Simulation summary

Within DFT (PBEsol), chalcopyrite CdP₂Si is found to have an E_form of -0.2 eV per atom. When CdP2Si (I-42d) is measured, the formation enthalpy is -108.8 kJ/mol.

monoclinic Ca₂N₄SnZr (P2/m) was studied in GAM, where its E_form equals -0.4 eV per atom.